Computed values

- an O vacancy with added 2 H near the interface of monoclinic HfO2(001) on amorphous SiO2, 1.5 Å into the monoclinic HfO2 from interface 1: HSE06 (remark: one site in one model; not checked against measurements) binding energy (positive if bound) relative to 2 separate atoms of interstitial H 4.7 Å into the monoclinic HfO2 (Fermi level at mid-gap of monoclinic HfO2) 1.97 eV, binding energy (positive if bound) relative to 2 separate atoms of interstitial H 4.7 Å into the monoclinic HfO2 (Fermi level at the CBM of monoclinic HfO2) 1.40 eV